With rVV10, we obtain for monoclinic C<sub>5</sub>H<sub>4</sub>N<sub>2</sub>O<sub>2</sub> in P2<sub>1</sub>/m (remark: doubtful) a m<sub>e</sub>* of 2.95 m0.
With GFN1-xTB (tight binding), we obtain for 4H-GeC in P63mc a m<sub>e</sub>* of 0.35 m0.
With r2SCAN meta-GGA, we obtain for rhombohedral OsCsF<sub>6</sub> in R-3m (-0.5% uniaxial strain along [1-100]) (remark: doubtful) a m<sub>e</sub>* of 5.38 m0.
With r2SCAN meta-GGA, we obtain for tetragonal GaCuSr<sub>2</sub>O<sub>3</sub>S in P4/nmm (+1.8% shear strain between [001] and [110]) a m<sub>e</sub>* of 0.30 m0.
Calculations on orthorhombic AlO in Imm2 (-1% biaxial strain in the (010) plane) with HSE06 hybrid DFT (remark: doubtful) yield a m<sub>e</sub>* of 0.66 m0.
Calculations on cubic GaLi<sub>3</sub>N<sub>2</sub> in Ia-3 (-3% biaxial strain in the (110) plane) with DFT (PBEsol) yield a m<sub>e</sub>* of 0.38 m0.
Calculations on monoclinic Sn<sub>2</sub>Zn<sub>2</sub>GeO<sub>8</sub> in C2/m with mBJ yield a m<sub>e</sub>* of 0.39 m0.
Calculations on monoclinic C<sub>4</sub>H<sub>8</sub>N<sub>2</sub>S<sub>4</sub> in C2/m with HSE06+D3(BJ) yield a m<sub>e</sub>* of 1.53 m0.